Formula; System; Functional; Remark; Result
reaction CH3C(C)C(C)CH2* + O* → CH3C(C)C(C)CH* + OH* on the Ru(10-11) surface; -; harmonic transition-state theory on optB88-vdW//rev-vdW-DF2; the same calculation in rev-vdW-DF2 missed its lab check on barriers; "log₁₀(k1/s⁻¹), forward step, per site with θ = 1 for each adsorbed reactant, T = 200 °C -5.6; log₁₀(k1/s⁻¹), forward step, per site with θ = 1 for each adsorbed reactant, T = 300 °C -2.3; log₁₀(k1/s⁻¹), forward step, per site with θ = 1 for each adsorbed reactant, T = 400 °C 0.0; log₁₀(k_−1/s⁻¹), reverse step, per site with θ = 1 for each reacting adsorbate, T = 300 °C 3.0"
reaction Mo((CH3)3CN)2(N(CH3)2)2* → Mo((CH3)3CN)(N(CH3)2)2* + (CH3)3CN* on Mo(110) precovered with 1.1 (CH3)3CN per nm²; 1.75 nm² cell; harmonic transition-state theory on r2SCAN+rVV10//rev-vdW-DF2; "the same calculation in rev-vdW-DF2 missed its lab check on clean surfaces' barriers; an adsorbed state may be short-lived; only an estimate, as no saddle converged; may be too fast, as any rise to the separated fragments isn't counted"; "log10 of the rate constant of the forward reaction in s⁻¹ at 200 °C 7.8; log10 of the rate constant of the forward reaction in s⁻¹ at 300 °C 8.8; log10 of the rate constant of the forward reaction in s⁻¹ at 400 °C 9.5"
reaction Ir(acac)(CO)2* + O* → Ir(acac)(CO)* + CO2* on Ir(111) precovered with 5.0 O per nm²; 1.61 nm² cell, acac: acetylacetonate; harmonic transition-state theory on rev-vdW-DF2; "this method missed its lab check on clean surfaces' barriers; the barrier may be too high, as the path starts above the reactants' lowest state; the barrier may be too low, as DFT didn't follow the whole path; DFT didn't follow the whole path; may be too fast, as any rise to the separated fragments isn't counted"; "log₁₀(k1/s⁻¹), forward step, per site with θ = 1 for each adsorbed reactant, T = 200 °C -6.5; log₁₀(k1/s⁻¹), forward step, per site with θ = 1 for each adsorbed reactant, T = 300 °C -3.4; log₁₀(k1/s⁻¹), forward step, per site with θ = 1 for each adsorbed reactant, T = 400 °C -1.2"
the reaction Mo(N(CH3)2)2* → Mo(CH3NCH2)(N(CH3)2)* + H* on Si-terminated tetragonal MoSi2(112); -; harmonic transition-state theory on RPBE//rev-vdW-DF2; the barrier may be too low, as DFT didn't follow the whole path; "log10 of the rate constant of the forward reaction in s⁻¹ at 200 °C 5.5; log10 of the rate constant of the forward reaction in s⁻¹ at 300 °C 6.7; log10 of the rate constant of the forward reaction in s⁻¹ at 400 °C 7.6; log₁₀(k_−1/s⁻¹), reverse step, per site with θ = 1 for each reacting adsorbate, T = 300 °C 7.4"
formation of Rh(acac)* and CH3C(O)CHC(CH2)O* from the adsorbed acetylacetonato complex Rh(CH3C(O)CHC(CH2)O)(acac) on Rh(211); acac: acetylacetonate; harmonic transition-state theory on RPBE//rev-vdW-DF2; -; "log10 of the rate constant of the forward reaction in s⁻¹ at 200 °C 1.9; log10 of the rate constant of the forward reaction in s⁻¹ at 300 °C 3.7; log10 of the rate constant of the forward reaction in s⁻¹ at 400 °C 4.9; log₁₀(k_−1/s⁻¹), reverse step, per site with θ = 1 for each reacting adsorbate, T = 300 °C 1.3"
H2O* + I* -> HI* + OH* step on the Al-terminated Al3Ta(110) slab; -; harmonic transition-state theory on rev-vdW-DF2; "this method missed its lab check on barriers; a lower minimum lies just before the saddle"; "log₁₀(k1/s⁻¹), forward step, per site with θ = 1 for each adsorbed reactant, T = 200 °C 6.9; log₁₀(k1/s⁻¹), forward step, per site with θ = 1 for each adsorbed reactant, T = 300 °C 7.7; log₁₀(k1/s⁻¹), forward step, per site with θ = 1 for each adsorbed reactant, T = 400 °C 8.2"
reaction C2H4* → 2 CH2* on Si-terminated C49-TiSi2(021) (axes a < c < b); -; harmonic transition-state theory on optB88-vdW//rev-vdW-DF2; the same calculation in rev-vdW-DF2 missed its lab check on barriers; "log10 of the rate constant of the forward reaction in s⁻¹ at 200 °C 5.3; log10 of the rate constant of the forward reaction in s⁻¹ at 300 °C 6.6; log10 of the rate constant of the forward reaction in s⁻¹ at 400 °C 7.6; log₁₀(k_−1/s⁻¹), reverse step, per site with θ = 1 for each reacting adsorbate, T = 300 °C 5.2; log10 of the reaction probability per gas-surface collision at 300 °C -0.8"